Simulation summary

LaCu2Ga2 (space group I4/mmm, #139)
functional: PET-OMat-S (machine-learned potential)
volume: 18.7 Å³ per atom

CaAgPtGe2 (space group I-4m2, #119)
functional: PET-OMAD-S (machine-learned potential)
shear modulus (Hill average): 29.92 GPa
Young's modulus (Hill average): 81.10 GPa
elastic constant C11: 137.8 GPa
elastic constant C12: 50.41 GPa
elastic constant C13: 79.73 GPa
elastic constant C33: 158.9 GPa

Mg2Y2LuIn (space group P-3m1, #164), +0.75% biaxial strain parallel to (0001)
functional: BLYP
density of states within about 0.2 eV of the Fermi level: 0.863 states/eV per atom
energy relative to the unstrained cell: 1.054 meV/atom
mean in-plane stress, positive in tension: 0.837 GPa

LaScCu2O2Te2 (space group P4mm, #99), same cell size and shape as LuScCu2O2Te2
functional: DFT (r2SCAN)
lowest optical phonon at the zone centre (negative if imaginary): 59.65 cm⁻¹

Ni3Sn (space group I4/mmm, #139), -3% biaxial strain parallel to (110)
functional: hybrid DFT (HSE06)
density of states within about 0.2 eV of the Fermi level: 0.394 states/eV per atom
mean Fermi velocity: 6.905 10⁵ m/s
energy relative to the unstrained cell: 16.42 meV/atom
mean in-plane stress, positive in tension: -5.877 GPa

AlB2-type ScZn2, (0001) in-plane biaxial strain of -3%, no out-of-plane cell relaxation
functional: DFT (PBEsol)
remark: without LO-TO splitting
highest zone-center phonon: 264 cm⁻¹

CuPO4 (space group I-4, #82)
functional: DFT (r2SCAN)
volume: 11.9 Å³ per atom

Hf2SnGeO8 (space group Cmm2, #35)
functional: DFT (r2SCAN)
lowest optical phonon at the zone centre (negative if imaginary): 92.56 cm⁻¹

InBNAs (space group R3m, #160), applied [1-100]–[0001] shear of +4.5%
functional: DFT (r2SCAN)
density of states within about 0.2 eV of the Fermi level: 0.029 states/eV per atom
energy relative to the unstrained cell: 4.356 meV/atom
shear stress: 2.048 GPa

InAl2GaBAs5 (space group Cm, #8), +1% biaxial strain parallel to (001)
functional: MACE-MPA-0 (machine-learned potential)
volume: 22.8 Å³ per atom

Li4In3Ga (space group P4/mmm, #123), same cell size and shape as Mg4In3Ga
functional: hybrid DFT (HSE06)
density of states within about 0.2 eV of the Fermi level: 0.351 states/eV per atom

LaMnSi3 (space group Fmm2, #42)
functional: DFT (PBEsol)
remark: doubtful: it relaxed to a cell whose proportions differ from the given one's by over 8%
volume: 17.0 Å³ per atom

Ga3AlAsSb3 (space group P3m1, #156)
functional: mBEEF
formation energy: -0.24 eV per atom

Mg2In3GaO8 (space group R-3m, #166)
functional: DFT-LDA
electron effective mass: 0.26 electron masses

Mg2TiGeO6 (space group R3, #146)
functional: DFT (r2SCAN)
density: 4.418 g/cm³
mean distance to the nearest neighbour: 1.903 Å
lattice constant a: 5.009 Å
lattice constant c: 13.75 Å
mean distance from Ti to its 6 nearest neighbours: 1.978 Å
mean distance from Ge to its 6 nearest neighbours: 1.917 Å

TiHf (space group P4/mmm)
functional: r2SCAN-L
formation energy: 0.15 eV per atom